Computed values

When AlSi<sub>7</sub>O<sub>5</sub>N<sub>7</sub> [P1] is calculated with DFT-r2SCAN, the ρ is 2.78 g/cm^3, the ΔE vs. competing phases is 49 meV per atom and the cohesive energy is 6.17 eV/atom. When Cu<sub>2</sub>SO<sub>4</sub> [P-42<sub>1</sub>c] is calculated with DFT-HSE06, the calculated lowest direct bandgap is 3.49 eV.